| Crystal | Symmetry | Case | Method | Remark | True tensile stress (at 12.5% tensile strain) [GPa] | True tensile stress (at 15% tensile strain) [GPa] | True tensile stress (at 17.5% tensile strain) [GPa] | True tensile stress (at 20% tensile strain) [GPa] | True tensile stress (at 22.5% tensile strain) [GPa] | True tensile stress (at 25% tensile strain) [GPa] |
|---|---|---|---|---|---|---|---|---|---|---|
| Ag | Fm-3m | in tension along [100], other stresses relaxed | DFT (r2SCAN) | past the first instability in r2SCAN | 7.13 | 8.47 | 9.69 | 10.8 | 11.7 | 12.5 |